{"compound": "wurtzite-stannite copper cadmium germanium sulfide", "space_group": "#31", "method": "HSE06+SOC", "undoped conductivity over relaxation time (a, 900 K) [×10¹⁸ per Ω m s]": 0.00017, "undoped conductivity over relaxation time (b, 900 K) [×10¹⁸ per Ω m s]": 0.00015, "undoped conductivity over relaxation time (c, 900 K) [×10¹⁸ per Ω m s]": 0.00017}
{"compound": "Tl2Te3O7", "space_group": "#2", "system": "at T = 300 K", "method": "r²SCAN", "lattice thermal conductivity within one 100 nm grain (a) [W/(m K)]": 0.79, "lattice thermal conductivity within one 100 nm grain (b) [W/(m K)]": 0.57, "lattice thermal conductivity within one 100 nm grain (c) [W/(m K)]": 0.47}
{"compound": "Cs3CdBr5", "space_group": "#140", "method": "r2SCAN+rVV10", "mean phonon frequency (Cs) [cm-1]": 54, "mean phonon frequency (Cd) [cm-1]": 108, "mean phonon frequency (Br) [cm-1]": 81}
{"compound": "La3InS6", "space_group": "Cmc21", "method": "r2SCAN and r2SCAN+rVV10", "refractive indices for light polarised (along a)": 2.399, "refractive indices for light polarised (along b)": 2.381, "refractive indices for light polarised (along c)": 2.460}
{"compound": "Zr3RhIrIn3", "space_group": "#174", "method": "r²SCAN", "resistivity at 300 K [μΩ cm]": 29.0}
{"compound": "CuInGeSe4", "space_group": "#82", "system": "mobile electrons", "method": "HSE06+SOC", "highest power factor over relaxation time (with a coefficient of at least 100 microvolt per K, 300 K) [×10¹⁰ W/(m K² s)]": 1.7, "highest power factor over relaxation time (with a coefficient of at least 100 microvolt per K, 600 K) [×10¹⁰ W/(m K² s)]": 5.5, "highest power factor over relaxation time (with a coefficient of at least 100 microvolt per K, 900 K) [×10¹⁰ W/(m K² s)]": 28}
{"compound": "chalcopyrite BeSiP2", "system": "mobile electrons", "method": "r2SCAN+SOC", "Seebeck coefficient at 300 K (doping 1e+18 per cm³) [μV/K]": -498, "Seebeck coefficient at 300 K (doping 1e+19 per cm³) [μV/K]": -302, "Seebeck coefficient at 300 K (doping 1e+20 per cm³) [μV/K]": -123, "Seebeck coefficient at 300 K (doping 1e+21 per cm³) [μV/K]": -37}
{"compound": "Y6NiSi2S14", "space_group": "P3", "system": "at 300 K", "method": "r²SCAN", "frequency below which heat is carried (50%) [cm-1]": 44, "frequency below which heat is carried (90%) [cm-1]": 92}
{"compound": "Ti2WO6", "space_group": "C2/m", "method": "r2SCAN+U", "mean on site force constant (Ti) [N/m]": 311, "mean on site force constant (W) [N/m]": 387, "mean on site force constant (O) [N/m]": 203}
{"compound": "La3AgSiS7", "space_group": "#173", "method": "r²SCAN", "remark": "signs depend on the cell's orientation", "ions' part of the Pockels coefficient (r33) [pm/V]": -0.75, "ions' part of the Pockels coefficient (r51) [pm/V]": -0.05, "ions' part of the Pockels coefficient (r13) [pm/V]": 0.06, "ions' part of the Pockels coefficient (r41) [pm/V]": 0.09}
{"compound": "Ba2Cu2ThS5", "space_group": "#12", "method": "r²SCAN", "electronic permittivity": 6.28, "ionic permittivity": 7.61, "refractive index": 2.51, "birefringence": 0.195, "reflectance below the gap": 0.184, "electronic polarisability [Å³ per formula unit]": 36.6}
{"compound": "CrP2Se6", "space_group": "#146", "system": "at T = 600 K", "method": "r2SCAN+rVV10", "median free path (heat carriers) [nm]": 21, "median speed (heat carriers) [km/s]": 1.9, "median lifetime (heat carriers) [ps]": 9.0}